DFT results

double perovskite MnNiO6Sc2, (0 1 0) face, 10.7 Å thin film by HSE06 hybrid DFT (remark: not the ground state) -> mean distance to the nearest neighbour 1.911 Å, distance between the film's outermost nuclei 9.768 Å, shortest distance between two atoms 1.767 Å